Simulation summary

- barium nickel nitride (Ba8Ni6N7) (C2/c), (010) face, outermost layer 2 Ba, subsurface 2 N, from the bulk band edges: HSE06 hybrid DFT CBM depth below vacuum 1.96 eV
- C4H14Br4N2Pb (P-1), (001) surface, ending in half a plane of Pb over 2 Br, 2 H, 2 H and 2 N, from the bulk band edges: r²SCAN+rVV10 CBM depth below vacuum 2.33 eV
- Li2O2 (lithium peroxide) (C2/m), (20-1) face, outermost layer Li, subsurface O, from the bulk band edges: HSE06 hybrid DFT CBM depth below vacuum 0.16 eV
- Tm(NO3)3 (thulium nitrate) (P21/c), (101) face, outermost layer O (out of NO3), subsurface O (out of NO), half a layer of O, N (out of NO), TmO, NO2 (out of NO3) and NO2, from the bulk band edges: r²SCAN+rVV10 (remark: 4f levels left out) CBM depth below vacuum 4.24 eV